Q: What does r2SCAN with HSE06 band edges give for crystalline MoTi in contact with a-Al$_{2}$O$_{3}$, with 7 interfacial O atoms per nm² (remark: a learned potential made the glass; doubtful)?
A: The hole barrier is 3.783 eV.

Q: What does r2SCAN with HSE06 band edges give for crystalline AuRu in contact with a-ZrO$_{2}$ (remark: a learned potential made the glass; doubtful)?
A: The hole barrier is 3.164 eV.

Q: What does r2SCAN with HSE06 band edges give for crystalline Ti$_{3}$Au in contact with a-ZrO$_{2}$, with 4.5 interfacial O atoms per nm² (remark: a learned potential made the glass; doubtful)?
A: The hole barrier is 4.189 eV.

Q: What does r2SCAN with HSE06 band edges give for largely disordered BeIr in contact with a-Al$_{2}$O$_{3}$, with 2 interfacial O atoms per nm² (remark: a learned potential made the glass; doubtful)?
A: The hole barrier is 3.72 eV.

Task: estimate the r2SCAN with hybrid band edges result for the GaN–a-Ta$_{0.8}$Al$_{0.2}$O$_{2.3}$ interface (remark: a learned potential made the glass).
Answer: hole barrier 1.074 eV

Task: estimate the r2SCAN with HSE06 band edges result for ZrSi$_{3}$ in contact with a-ZrO$_{2}$ (remark: a learned potential made the glass; doubtful).
Answer: hole barrier 4.011 eV

Q: What does r2SCAN with HSE06 band edges give for crystalline TaW in contact with a-HfO$_{2}$, with 7 interfacial O atoms per nm² (remark: a learned potential made the glass; doubtful)?
A: The hole barrier is 3.684 eV.

Task: estimate the r2SCAN with HSE06 band edges result for Ti$_{3}$Zr in contact with a-Al$_{2}$O$_{3}$ (remark: a learned potential made the glass; doubtful).
Answer: hole barrier 4.767 eV

Q: What does r2SCAN+rVV10 with HSE06 band edges give for the TaS$_{2}$/BiOI monolayer junction (remark: this method failed a lab check: a barrier's change between two contacts, against spectra)?
A: The hole barrier is 0.851 eV.

Task: estimate the r2SCAN with HSE06 band edges result for Hf$_{3}$Ru in contact with a-SiO$_{2}$ (remark: a learned potential made the glass; doubtful).
Answer: hole barrier 5.426 eV

Q: What does r2SCAN with HSE06 band edges give for crystalline Nb$_{3}$HfC$_{4}$ in contact with a-HfO$_{2}$, with 4.5 interfacial O atoms per nm² (remark: a learned potential made the glass; doubtful)?
A: The hole barrier is 3.991 eV.

Q: What does r2SCAN with HSE06 band edges give for crystalline Os$_{3}$Re in contact with a-ZrO$_{2}$, with 4.5 interfacial O atoms per nm² (remark: a learned potential made the glass; doubtful)?
A: The hole barrier is 3.094 eV.

Task: estimate the r2SCAN with hybrid band edges result for amorphous Ga0.9In0.1O1.5 on 4H-SiC (remark: a learned potential made the glass).
Answer: hole barrier 2.417 eV

Task: estimate the r2SCAN with HSE06 band edges result for MoZr in contact with a-SiO$_{2}$ (remark: a learned potential made the glass; doubtful).
Answer: hole barrier 5.657 eV

Q: What does r2SCAN with HSE06 band edges give for Zr$_{3}$W in contact with a-Al$_{2}$O$_{3}$ (remark: a learned potential made the glass; doubtful)?
A: The hole barrier is 4.842 eV.

Task: estimate the r2SCAN with HSE06 band edges result for crystalline TiC in contact with a-Al$_{2}$O$_{3}$, with 2 interfacial O atoms per nm² (remark: a learned potential made the glass; doubtful).
Answer: hole barrier 4.592 eV

Task: estimate the r2SCAN with hybrid band edges result for the 4H-SiC–a-Si$_{0.9}$Al$_{0.1}$O$_{1.42}$N$_{0.35}$ interface (remark: a learned potential made the glass).
Answer: hole barrier 1.443 eV

Task: estimate the r2SCAN with hybrid band edges result for the GaN–a-Sr$_{0.7}$Mg$_{0.3}$O interface (remark: a learned potential made the glass).
Answer: hole barrier 0.287 eV

Task: estimate the r2SCAN+rVV10 with HSE06 band edges result for the Bi(0001)/PbI$_{2}$ monolayer junction (remark: this method failed a lab check: a barrier's change between two contacts, against spectra).
Answer: hole barrier 2.668 eV

Task: estimate the r2SCAN with HSE06 band edges result for AuMo in contact with a-ZrO$_{2}$ (remark: a learned potential made the glass; doubtful).
Answer: hole barrier 3.538 eV

Q: What does r2SCAN with hybrid band edges give for the GaN–a-Y$_{0.7}$Lu$_{0.3}$O$_{1.5}$ interface (remark: a learned potential made the glass)?
A: The hole barrier is 1.10 eV.

Q: What does r2SCAN with HSE06 band edges give for crystalline WZrN$_{2}$ in contact with a-Al$_{2}$O$_{3}$, with 2 interfacial O atoms per nm² (remark: a learned potential made the glass; doubtful)?
A: The hole barrier is 3.285 eV.

Q: What does r2SCAN with hybrid band edges give for amorphous Nb0.9Er0.1O1.75N0.44 on 4H-SiC (remark: a learned potential made the glass; 4f levels left out)?
A: The hole barrier is 1.254 eV.

Q: What does r2SCAN with HSE06 band edges give for Sb$_{3}$Ag in contact with a-ZrO$_{2}$ (remark: a learned potential made the glass; doubtful)?
A: The hole barrier is 3.219 eV.